r2SCAN+rVV10 run on amorphous AlF3, top Al atom (originally bonded to 5 F) carrying 1 NH3, 1.39 nm² cell (remark: a state may be metastable; one site of one small amorphous model) finished: QTAIM charge of the Al atom = 2.62 e, total net charge on the ligands (Bader) = 0.06 e, outward movement of the Al atom = 0.16 Å, shortest Al–surface bond length = 1.80 Å, residual coordination number of the Al atom to the surface = 3